First-principles data

According to MACE-MPA-0 (machine-learned potential), NiGe (space group #139) has an energy relative to the P213 structure of 12.25 meV/atom.